Calculated properties

tetragonal La$_2$Ni$_2$In (space group No. 127) (r2SCAN-relaxed structure) was studied in r2SCAN + SOC, where its ballistic conductance per area (across the (001) plane) equals 0.501 ×10¹⁵ S/m², its ballistic conductance per area (across the (100) plane) equals 0.399 ×10¹⁵ S/m², its ballistic conductance per area (across the (110) plane) equals 0.415 ×10¹⁵ S/m², its ballistic conductance per area (across the (101) plane) equals 0.504 ×10¹⁵ S/m² and its ballistic conductance per area (across the (111) plane) equals 0.502 ×10¹⁵ S/m².

Al2CuMg (space group Cmcm) was studied in LAK (remark: not checked against measurements), where its ballistic conductance per area (across the (111) plane) equals 0.652 ×10¹⁵ S/m² and its ballistic conductance per area (mean over all planes) equals 0.616 ×10¹⁵ S/m².

CsCl-type LaZn (r2SCAN-relaxed structure) was studied in DFT-PBEsol (remark: the lattice has imaginary phonons at 295 K in one or more functionals), where its ballistic conductance per area (across the (001) plane) equals 0.604 ×10¹⁵ S/m², its ballistic conductance per area (across the (110) plane) equals 0.666 ×10¹⁵ S/m² and its ballistic conductance per area (across the (111) plane) equals 0.684 ×10¹⁵ S/m².

tetragonal SrAu$_2$Al$_2$ (space group No. 129) (r2SCAN-relaxed structure) was studied in LAK, where its ballistic conductance per area (across the (001) plane) equals 0.292 ×10¹⁵ S/m², its ballistic conductance per area (across the (100) plane) equals 0.633 ×10¹⁵ S/m², its ballistic conductance per area (across the (110) plane) equals 0.602 ×10¹⁵ S/m², its ballistic conductance per area (across the (101) plane) equals 0.607 ×10¹⁵ S/m² and its ballistic conductance per area (across the (111) plane) equals 0.590 ×10¹⁵ S/m².

Within DFT-r2SCAN, V$_2$GaC MAX phase (r2SCAN-relaxed structure) is found to have a ballistic conductance per area (across the (0001) plane) of 0.441 ×10¹⁵ S/m², a ballistic conductance per area (across the (10-10) plane) of 0.700 ×10¹⁵ S/m², a ballistic conductance per area (across the (11-20) plane) of 0.697 ×10¹⁵ S/m² and a ballistic conductance per area (across the (10-11) plane) of 0.698 ×10¹⁵ S/m².

Within DFT-HSE06, L10 PdZn (space group P4/mmm) (remark: not checked against measurements) is found to have a ballistic conductance per area (across the (001) plane) of 0.919 ×10¹⁵ S/m², a ballistic conductance per area (across the (100) plane) of 0.613 ×10¹⁵ S/m², a ballistic conductance per area (across the (110) plane) of 0.521 ×10¹⁵ S/m², a ballistic conductance per area (across the (101) plane) of 0.693 ×10¹⁵ S/m², a ballistic conductance per area (across the (111) plane) of 0.655 ×10¹⁵ S/m² and a ballistic conductance per area (mean over all planes) of 0.677 ×10¹⁵ S/m².

Within DFT-r2SCAN, rhombohedral NaLi$_5$Sn$_4$ (space group No. 160) (r2SCAN-relaxed structure) is found to have a ballistic conductance per area (across the (0001) plane) of 0.183 ×10¹⁵ S/m², a ballistic conductance per area (across the (10-10) plane) of 0.205 ×10¹⁵ S/m², a ballistic conductance per area (across the (11-20) plane) of 0.208 ×10¹⁵ S/m² and a ballistic conductance per area (across the (10-11) plane) of 0.203 ×10¹⁵ S/m².

tetragonal LiBi (space group No. 123) was studied in r2SCAN + SOC (remark: not checked against measurements), where its ballistic conductance per area (across the (001) plane) equals 0.339 ×10¹⁵ S/m², its ballistic conductance per area (across the (100) plane) equals 0.603 ×10¹⁵ S/m², its ballistic conductance per area (across the (110) plane) equals 0.690 ×10¹⁵ S/m², its ballistic conductance per area (across the (101) plane) equals 0.557 ×10¹⁵ S/m², its ballistic conductance per area (across the (111) plane) equals 0.658 ×10¹⁵ S/m² and its ballistic conductance per area (mean over all planes) equals 0.590 ×10¹⁵ S/m².

Within DFT-r2SCAN, hexagonal Lu$_5$In$_3$ (space group No. 193) (r2SCAN-relaxed structure) (remark: a lower, magnetic state may exist) is found to have a ballistic conductance per area (across the (0001) plane) of 0.311 ×10¹⁵ S/m², a ballistic conductance per area (across the (10-10) plane) of 0.270 ×10¹⁵ S/m², a ballistic conductance per area (across the (11-20) plane) of 0.280 ×10¹⁵ S/m² and a ballistic conductance per area (across the (10-11) plane) of 0.309 ×10¹⁵ S/m².

Within DFT-HSE06, alpha-ThSi2-type lanthanum digermanide (r2SCAN-relaxed structure) is found to have a ballistic conductance per area (across the (001) plane) of 0.427 ×10¹⁵ S/m², a ballistic conductance per area (across the (100) plane) of 0.353 ×10¹⁵ S/m², a ballistic conductance per area (across the (110) plane) of 0.379 ×10¹⁵ S/m², a ballistic conductance per area (across the (101) plane) of 0.367 ×10¹⁵ S/m² and a ballistic conductance per area (across the (111) plane) of 0.386 ×10¹⁵ S/m².

Within DFT-PBEsol, Zr5Sn3 (space group P63/mcm) (r2SCAN structure) is found to have a ballistic conductance per area (across the (0001) plane) of 0.322 ×10¹⁵ S/m², a ballistic conductance per area (across the (10-10) plane) of 0.213 ×10¹⁵ S/m², a ballistic conductance per area (across the (11-20) plane) of 0.216 ×10¹⁵ S/m² and a ballistic conductance per area (across the (10-11) plane) of 0.293 ×10¹⁵ S/m².

Within LAK, orthorhombic dinickel germanide (r2SCAN-relaxed structure, b < a < c) is found to have a ballistic conductance per area (across the (001) plane) of 0.555 ×10¹⁵ S/m², a ballistic conductance per area (across the (100) plane) of 0.635 ×10¹⁵ S/m², a ballistic conductance per area (across the (010) plane) of 0.599 ×10¹⁵ S/m², a ballistic conductance per area (across the (110) plane) of 0.630 ×10¹⁵ S/m², a ballistic conductance per area (across the (101) plane) of 0.629 ×10¹⁵ S/m² and a ballistic conductance per area (across the (011) plane) of 0.594 ×10¹⁵ S/m².